crystal  symmetry  system  method  result
WMoSe4  P-6m2  Fe substituting for W, 1 in 4  r2SCAN+rVV10  lattice constant a 3.314 angstrom; lattice parameter c 13.02 angstrom; avg. dopant–NN distance (6 neighbors) 2.476 angstrom; atomic volume change ΔΩ/Ω$_{0}$ -0.148 %
Pt$_{4}$S$_{2}$Se$_{3}$Te$_{3}$  No. 8  -  r2SCAN+D3(BJ)  lattice constant a 21.65 angstrom; unit-cell edge length b 3.814 angstrom; lattice parameter c 6.583 angstrom; mass density 9.370 g cm⁻³; nearest-neighbor distance averaged over all atoms 2.514 angstrom; β (conventional cell) 107.3 degrees